Simulation summary

copper adatom on molybdenum (100)
functional: GGA-PBEsol
remark: the same calculation in r2SCAN+rVV10 missed its lab check on barriers; probably depends on the cell's size
barrier for replacement of a surface-layer atom by the adatom (exchange process): 1.125 eV

a single W adatom on Ta(110) with Sn in a quarter of its top layer
functional: r2SCAN+rVV10
remark: not checked against measurements; the added element's arrangement is assumed
barrier for replacement of a surface-layer atom by the adatom (exchange process): 0.984 eV